Computed values

According to transition-state theory on HSE06-D3(BJ)//r²SCAN+rVV10, the reaction O-H* + Y(MeCp)3 → O-Y(MeCp)2* + MeCpH (Y(MeCp)3 = tris(methylcyclopentadienyl)yttrium) at a full inhibitor layer of butanethiol (bound by BuSH + OH* → C4H9S* + H2O; 3.3 per nm²), less one molecule per cell, on a-HfO<sub>2</sub> slab with 6.7 surface OH per nm² (lateral cell area 1.19 nm², under 10 Pa of gas) (remark: not checked against measurements; one patch of a glass that a learned potential made; the separated products may be too high; with estimated vibrations) has an Arrhenius-form activation energy for release of the gaseous product from the surface at 250 °C of 0.74 eV and a log10 of the rate coefficient for desorption of the gaseous product in s⁻¹ at 250 °C of 9.9.
According to transition-state theory on ωB97M-V//r²SCAN+rVV10, the reaction O-H* + Ta(NtBu)(NMe2)3 → O-Ta(NtBu)(NMe2)2* + HNMe2 (Ta(NtBu)(NMe2)3 = (tert-butylimido)tris(dimethylamido)tantalum) at a full inhibitor layer of (dimethylamino)trimethylsilane (bound by SiMe3(NMe2) + H* → SiC3H9* + C2H7N; 2.8 per nm²), less one molecule per cell, on a-SiO<sub>2</sub> slab with 4.1 surface OH per nm² (lateral cell area 1.45 nm², under 10 Pa of gas) (remark: not checked against measurements; one patch of a glass that a learned potential made; the slab has a lower form; with estimated vibrations) has an Arrhenius-form activation energy for release of the gaseous product from the surface at 250 °C of 0.70 eV and a log10 of the rate coefficient for desorption of the gaseous product in s⁻¹ at 250 °C of 11.5.
According to transition-state theory on ωB97M-V//r²SCAN+rVV10, the reaction O-H* + Hf(MeCp)2Me(OMe) → O-Hf(MeCp)2Me* + MeOH (Hf(MeCp)2Me(OMe) = methoxo(methyl)bis(methylcyclopentadienyl)hafnium) on silicon (100)-(2×1) surface in which every dimer carries one OH group and one hydrogen atom (OH always on the same side of the row) (lateral cell area 1.18 nm², under 10 Pa of gas) (remark: not checked against measurements) has an Arrhenius-form activation energy for release of the gaseous product from the surface at 250 °C of 0.61 eV and a log10 of the rate coefficient for desorption of the gaseous product in s⁻¹ at 250 °C of 11.2.
At the transition-state theory on optB88-vdW//r²SCAN+rVV10 level, the reaction Ru(dmpd)* + H2 → RuH* + Hdmpd on amorphous Si3N4 with 4.3 NH2 and 4.3 NH per nm², carrying the product of N-H* + Ru(dmpd)2 → N-Ru(dmpd)* + Hdmpd (lateral cell area 1.16 nm², under 10 Pa of gas) (remark: not checked against measurements; its edge-sharing tetrahedra may be unusually reactive; one patch of a glass that a learned potential made; the precursor's own reaction is doubtful; the slab has a lower form) shows an Arrhenius-form activation energy for release of the gaseous product from the surface at 250 °C of 2.38 eV and a log10 of the rate coefficient for desorption of the gaseous product in s⁻¹ at 250 °C of -3.0.
According to transition-state theory on rev-vdW-DF2//r²SCAN+rVV10, the reaction C2H5S* → C2H4 + SH* at a full inhibitor layer of diethyl disulfide (bound by Et2S2 → 2 C2H5S*; 2.8 per nm²) on TiN(100) (clean surface) (A = 1.78 nm² per cell) (remark: r2SCAN+rVV10 missed its lab check on layers' densities and losses; with estimated vibrations) has an Arrhenius-form activation energy for release of the gaseous product from the surface at 250 °C of 0.36 eV and a log10 of the rate coefficient for desorption of the gaseous product in s⁻¹ at 250 °C of 11.2.